Q: What does DFT (r2SCAN) give for LaMg$_{2}$Ga$_{6}$ (Immm)?
A: The states at the Fermi level is 0.31 per eV per atom.

Task: estimate the DFT (r2SCAN) result for Y$_{2}$PdSn (Amm2).
Answer: calculated band gap with spin-orbit coupling 0.00 eV

Q: What does DFT (r2SCAN) give for yttrium arsenate (YAsO$_{4}$) (P2$_{1}$/c)?
A: The energy above hull is 54 meV/atom, the cohesive energy is 5.63 eV/atom and the density is 5.10 g/cm³.
As measured, YAsO4 (chernovite, I41/amd) has a density of 4.866 g/cm³ (single crystal, calculated from X-ray cell).

Task: estimate the DFT (r2SCAN) result for Pt6InAl (P4/mmm).
Answer: nearest neighbours (Pt–Al) 2.73 Å, nearest neighbours (Pt–Pt) 2.73 Å and nearest neighbours (Pt–In) 2.80 Å

Q: What does DFT (r2SCAN) give for TaWAl$_{6}$ (P4/mmm)?
A: The states at Fermi level with spin-orbit coupling is 0.41 per eV per atom and the cohesive energy with spin-orbit coupling is 4.82 eV/atom.

Task: estimate the r2SCAN+rVV10 result for MgCO3·3H2O (P21/c).
Answer: electron density of states mass 0.59 m_e, effective density of conduction states at 300 K 1.1e+19 per cm³, distance to the next conduction band 0.76 eV, hole mass 19 m_e, hole density of states mass 16 m_e and effective density of valence states at 300 K 1.6e+21 per cm³

Task: estimate the DFT (r2SCAN) result for Sc$_{3}$Hf$_{2}$Zn$_{3}$ (Immm).
Answer: permittivity at 633 nm (ε1) 1.5 and permittivity at 633 nm (ε2) 18

Q: What does r2SCAN with spin–orbit coupling give for AgAuSe$_{4}$ (P2/c)?
A: The valence spin splitting is 0.00 meV, the valence spin splitting coefficient α is 0.00 eV Å, the conduction spin splitting is 0.00 meV and the conduction spin splitting coefficient α is 0.00 eV Å.

Q: What does r2SCAN+rVV10 give for HfTaSe (P4/nmm)?
A: The volume is 19.9 Å³ per atom.

Q: What does DFT (r2SCAN) give for Rb$_{3}$AgHg$_{2}$F$_{9}$ (P-3m1)?
A: The energy of formation is -2.12 eV per atom.

Q: What does r2SCAN shifted to the HSE06 gap with spin–orbit coupling give for RbBiBeS$_{3}$ (P2$_{1}$/m)?
A: The calculated onset above band gap is 0.17 eV, the onset of direct absorption at 10 per μm is 2.40 eV, the direct absorption at 589 nm is 0.00 per μm and the efficiency of an ideal solar cell 0.5 μm thick by direct absorption is 15.7 %.

Q: What does DFT (r2SCAN) give for the 119Sn Mössbauer spectrum of K2SnP2O7 (P21/c)?
A: The isomer shift against CaSnO3 or SnO2 (Sn) is 3.20 mm/s, the quadrupole splitting (Sn) is 1.99 mm/s, the field gradient Vzz (Sn) is -24.0 ×10²¹ V/m² and the field gradient's asymmetry (Sn) is 0.02.

Task: estimate the DFT (r2SCAN) result for RhPdPt2 (R-3m).
Answer: mean interband ε2 from 800 to 2500 nm 71

Task: estimate the DFT (r2SCAN) result for ZrTi$_{2}$Ta (P4/mmm).
Answer: nearest neighbours (Ti–Ta) 2.82 Å and nearest neighbours (Zr–Ti) 3.03 Å

Q: What does DFT (r2SCAN) give for Sn2OF5 (C2/m)?
A: The r2SCAN gap without the coupling is 2.54 eV.

Task: estimate the DFT (r2SCAN) result for ZrCuIn (Cmcm).
Answer: plasma frequency 3.34 eV, rms Fermi velocity 4.05 ×10⁵ m/s, resistivity times mean free path 20.2 ×10⁻¹⁶ Ω m², lowest plasma frequency 2.90 eV, highest plasma frequency 3.55 eV and resistivity times mean free path along best axis 16.9 ×10⁻¹⁶ Ω m²

Task: estimate the DFT (r2SCAN) result for Zr4PtGa (I422) (remark: metallic, and in good metals electrons carry most of the heat).
Answer: electronic thermal conductivity by Wiedemann Franz at 300 K 7.1 W/(m K), bulk over shear modulus 5.34, longitudinal sound speed 4.32 km/s, transverse sound speed 1.67 km/s, mean sound speed 1.90 km/s, Debye temperature 207 K and minimum lattice thermal conductivity 0.57 W/(m K)

Task: estimate the r2SCAN+U shifted to the HSE06 gap result for Ce$_{2}$AcUO$_{8}$ (Pmmm).
Answer: calculated onset above band gap 0.12 eV, onset of direct absorption at 10 per μm 2.43 eV, direct absorption at 589 nm 0.00 per μm and efficiency of an ideal solar cell 0.5 μm thick by direct absorption 12.1 %

Task: estimate the r2SCAN+rVV10 result for Cs$_{4}$ZnS$_{3}$ (P2$_{1}$/c).
Answer: mean Bader charge (Cs) 0.77 e, mean Bader charge (Zn) 0.76 e and mean Bader charge (S) -1.29 e

Q: What does r2SCAN+rVV10 give for NbMoSe$_{4}$ (P-6m2)?
A: The log moment slope with log volume is 0.90 and the hydrostatic bulk modulus is 38.0 GPa.

Q: What does DFT (r2SCAN) give for TlCoCrSe$_{3}$ (P2$_{1}$/m)?
A: The largest spin moment within a sphere is 2.93 μB.

Task: estimate the r2SCAN+rVV10 result for C$_{10}$H$_{20}$Cl$_{2}$N$_{4}$Pd (P2$_{1}$/c).
Answer: hole mass (at 8° from the normal to the ab plane) 3.1 m_e, hole mass (along b) 5.1 m_e and hole mass (at 8° from a) 20 m_e

Q: What does DFT (r2SCAN) give for Sc12MgAl3 (P4/mmm)?
A: The magnetisation is 0.22 T and the spin polarisation at Fermi level is 53 %.

Q: What does DFT (r2SCAN) give for MgTa$_{3}$Ru$_{4}$ (Pmmm)?
A: The colour CIELAB (L*) is 78, the colour CIELAB (a*) is 2, the colour CIELAB (b*) is -3 and the colour CIELAB (C*) is 3.